When amorphous GeTeSe (atomic ratio Ge:Te:Se = 24:21:55) is calculated with r²SCAN+rVV10 (remark: a learned potential made the glass; this method failed its lab check; its conductivities tend to be low), the Allen-Feldman thermal conductivity at 300 K is 0.130 W/m-K and the thermal diffusivity at 300 K is 0.106 mm²/s.

We ran r²SCAN+rVV10 on amorphous GeAsSe (atomic ratio Ge:As:Se = 18:40:42) (remark: a learned potential made the glass; this method failed its lab check; its conductivities tend to be low) and found that its Allen-Feldman thermal conductivity at 300 K is 0.158 W/m-K and its thermal diffusivity at 300 K is 0.114 mm²/s.